Calculated properties

substitutional P on Si sites at the (011) twin boundary of MnP-type NiSi (substituting for Si 0.9 Å from the boundary plane, one solute atom per 0.66 nm²) was studied in r²SCAN (remark: not checked against measurements), where its segregation energy relative to a substitutional site in bulk NiSi (negative = favorable segregation) equals -0.04 eV.